First-principles data

[SevenNet-0+D3(BJ) (machine-learned potential)] AlGaPSb [I2_12_12_1, orthorhombic] (remark: without LO-TO splitting): ω_max(Γ) = 401 cm^-1